We ran r2SCAN with HSE06 band edges on the Er$_\text{K}$ defect in KErO$_{2}$ (space group R$\bar{3}$m) (in the growth regime where the defect forms most readily) (remark: further charges may be stable) and found that its formation energy ΔE$_{f}$ with the Fermi level at the center of the bandgap is 0.56 eV.
When the Se$_\text{Br}$ defect in indium(III) bromide (space group R$\bar{3}$) (in the growth regime where the defect forms most readily) is calculated with r2SCAN+rVV10 with HSE06 band edges, the formation energy ΔE$_{f}$ with the Fermi level at the center of the bandgap is 1.37 eV.
We ran r2SCAN with HSE06 band edges on the v$_\text{Cd}$ defect in pyrite-type CdS$_{2}$ (in the growth regime where the defect forms most readily) (remark: further charges may be stable) and found that its formation energy ΔE$_{f}$ with the Fermi level at the center of the bandgap is -0.28 eV.
When the Ga$_\text{N}$ defect in Ca$_{6}$GaN$_{5}$ (space group P6$_{3}$/mcm) (6g position, fractional coordinates 0.7, 0, 0.25, growth environment where the defect forms most readily) is calculated with r2SCAN with HSE06 band edges (remark: further charges may be stable), the formation energy ΔE$_{f}$ with the Fermi level at the center of the bandgap is 0.83 eV.
When the C$_\text{N}$ defect in magnesium boron nitride (space group P4/mmm) (2g position, fractional coordinates 0, 0, 0.33, growth environment where the defect forms most readily) is calculated with r2SCAN with HSE06 band edges (remark: further charges may be stable), the formation energy ΔE$_{f}$ with the Fermi level at the center of the bandgap is 0.54 eV.
When the S$_\text{i}$ defect in Er$_{2}$HfS$_{5}$ (space group Pnma) (in the growth regime where the defect forms most readily) is calculated with r2SCAN with HSE06 band edges (remark: further charges may be stable), the formation energy ΔE$_{f}$ with the Fermi level at the center of the bandgap is 2.19 eV.
When the Y$_\text{i}$ defect in Ba$_{2}$Y$_{2}$O$_{5}$ (space group C2/m) (in the growth regime where the defect forms most readily) is calculated with r2SCAN with HSE06 band edges (remark: further charges may be stable), the formation energy ΔE$_{f}$ with the Fermi level at the center of the bandgap is -0.26 eV.
We ran r2SCAN+rVV10 with HSE06 band edges on Fe on Zn's site in ZnInAsTe (space group R3m) (in the growth that favours it most) (remark: further charges may be stable) and found that its formation energy ΔE$_{f}$ with the Fermi level at the center of the bandgap is 0.69 eV.
When the F$_\text{Te}$ defect in Al$_{2}$Te$_{5}$ (space group C2/m) (most favourable growth environment for this defect, position 4i, (x, y, z) = (0.41, 0, 0.12)) is calculated with r2SCAN+rVV10 with HSE06 band edges (remark: further charges may be stable), the formation energy ΔE$_{f}$ with the Fermi level at the center of the bandgap is 1.41 eV.
We ran r2SCAN with HSE06 band edges on the N$_\text{Al}$ defect in GaAl$_{7}$N$_{8}$ (space group Cm) (4b lattice site, (x, y, z) = (0.25, 0.25, 0.5), growth limit where this defect forms most easily) (remark: further charges may be stable) and found that its formation energy ΔE$_{f}$ with the Fermi level at the center of the bandgap is 9.22 eV.
When the Al$_\text{Hf}$ defect in Tl$_{2}$HfSe$_{3}$ (space group P2$_{1}$/m) (in the growth regime where the defect forms most readily) is calculated with r2SCAN+rVV10 with HSE06 band edges, the formation energy ΔE$_{f}$ with the Fermi level at the center of the bandgap is 0.16 eV.
When the Mg$_\text{Ga}$ defect in monoclinic gallium(III) selenide (Wyckoff 4a (0, 0.09, 0), at the chemical potential limit that most favors the defect) is calculated with r2SCAN with HSE06 band edges (remark: further charges may be stable), the formation energy ΔE$_{f}$ with the Fermi level at the center of the bandgap is 0.33 eV.